First-principles data

When the band of the Si-O stretch of OH bonded to Si (mixed with the bend of OH bonded to Si; motion of the slab's own bonds; the higher in wavenumber of 2 such; one mode per cell) at the reacting site before the step O-H* + O-SiH3* → (O)2SiH2* + H2 (earlier: SiH3(NiPr2) binds at O-H and loses NiPr2 as HNiPr2) on amorphous SiO2 with 4.1 OH per nm² (1.5 nm² cell) is calculated with rev-vdW-DF2 (remark: not checked against measurements; one small patch, and a learned potential made the glass), the IR intensity per cell with the field normal to the surface is 8.4 km/mol.